Calculated properties

With ωB97M-V/SMD//B3LYP-D4, we obtain for H3PO4 attack on a Si(OH)2F-OSiH3 cluster representing SiO2 with Si–O bond rupture in aqueous medium (4 additional explicit H₂O, etchant at 1 mol L⁻¹, alternative pathway (associative) rather than the lowest found) (remark: this method missed its lab check) a Gibbs energy barrier at 25 °C (largest rise from the reactants or any minimum reached first) of 66.2 kJ/mol.
With hybrid DFT (HSE06), we obtain for the aluminum–zirconium complex (Al_Si–Zr_Si) in α-quartz SiO2 (net spin moment: 2 μB for charge +1, 1 μB for charge 0, metastable defect configuration for charge 0) (remark: it has rearranged away from the named sites; the same atoms are lower as another defect; the carrier changes its orbital on the way; one vibration describes it poorly; from an extrapolated curve; such barriers missed their lab check, and real ones can be far lower) a classical capture barrier from the configuration-coordinate curves (hole capture at charge 0) of 1.11 eV and a Marcus capture barrier (hole capture at charge 0) of 0.43 eV.